Computed values

formula; space group; theory; volume [Å³/atom]
ScHf2Ru3; P4/mmm; r2SCAN; 16.7